(0001) face of beta-Si₃N₄ bearing 6.0 NH₂ and 6.0 NH species per square nanometre, N atom (in C4H14HfN3; bonded to 2 H and Hf; accepting an H bond from N) of the adsorbed product of the step N-Hf(NMe2)3* + NH3 → N-Hf(NH2)(NMe2)2* + HNMe2 (earlier: Hf(NMe2)4 binds at N-H and loses NMe2 as HNMe2), coverage = 0.67/nm2 | PBEsol ΔSCF on r²SCAN+rVV10 geometries (remark: its lab check passed, but had no case like this; the product may have lower forms) | N 1s core-electron binding energy (CEBE) from the adsorbate-free substrate's vacuum level on a scale anchored to one measured line: 401.24 eV | XPS chemical shift of N 1s from the substrate component: 0.69 eV
α-cristobalite SiO₂(101) surface with 4.9 single silanol groups per nm², N atom (in C16H41HfN4; bonded to 2 C and Hf; N-C 1.45 to 1.46 Å, N-Hf 2.03 Å; one of 2 alike) of reacted Hf(NEt2)4 (turned into C16H41HfN4 (with H from the slab, on O)), coverage = 0.61/nm2 | HSE06 ΔSCF on r²SCAN+rVV10 geometries (remark: its lab check passed, but had no case like this; other products may be lower) | N 1s core-electron binding energy (CEBE) from the adsorbate-free substrate's vacuum level on a scale anchored to one measured line: 402.42 eV